{"formula": "AuCAs", "sg": "P-1", "xc": "r²SCAN+rVV10", "average volume per atom [Å3/atom]": 16.5}
{"formula": "In4Cd3Se9", "sg": "C2", "case": "(2 0 -1) slab", "xc": "r²SCAN+rVV10", "surface energy [J m-2]": 0.53}
{"formula": "ZrPdCa2O6", "sg": "P21/c", "xc": "r²SCAN", "ρ_calc [g/cm³]": 5.13, "energy relative to the most stable decomposition products [meV/atom]": 17, "atomization energy per atom [eV/atom]": 5.73}
{"formula": "zinc-blende copper(I) chloride", "case": "(2 1 0) slab", "xc": "r²SCAN", "remark": "perhaps lowered by a distortion", "surface energy [J m-2]": 0.13}
{"formula": "MoAl2O6", "sg": "Pbcn", "xc": "r²SCAN", "calculated Eg (direct) [eV]": 2.19}
{"formula": "OsFe3Y2", "sg": "R-3m", "xc": "r²SCAN", "formation energy per atom [eV/atom]": -0.11}
{"formula": "TlRhO3", "sg": "Pnma", "xc": "r²SCAN", "calculated band gap [eV]": 0.00}
{"formula": "TmK3Sb2", "sg": "Ibam", "xc": "HSE06", "remark": "4f levels left out", "calculated band gap [eV]": 1.66}
{"formula": "Zr2GeN4", "sg": "P42/nmc", "xc": "r²SCAN", "ρ_calc [g/cm³]": 5.92, "energy relative to the most stable decomposition products [meV/atom]": 45, "atomization energy per atom [eV/atom]": 6.13, "DOS at EF [per eV per atom]": 0.09}
{"formula": "Mg5Co2Ni6Zn3", "sg": "R-3m", "xc": "r²SCAN", "average volume per atom [Å3/atom]": 12.8}
{"formula": "SrCu2Sn2Bi4", "sg": "P21/m", "xc": "r²SCAN", "ρ_calc [g/cm³]": 8.31, "energy relative to the most stable decomposition products [meV/atom]": 43, "atomization energy per atom [eV/atom]": 3.00, "DOS at EF [per eV per atom]": 0.29}
{"formula": "BeP2S6", "sg": "I-42d", "xc": "r²SCAN", "calculated Eg (direct) [eV]": 2.96}
{"formula": "Fe3Mn2Ge3", "sg": "Cmcm", "xc": "r²SCAN", "formation energy per atom [eV/atom]": -0.07}
{"formula": "Cu5O4", "sg": "P-1", "xc": "HSE06", "calculated band gap [eV]": 1.81}
{"formula": "Mn7C", "sg": "C2/m", "xc": "r²SCAN", "average volume per atom [Å3/atom]": 13.3}
{"formula": "lithium manganate(V)", "sg": "Pmn21", "xc": "r²SCAN", "calculated band gap [eV]": 2.18}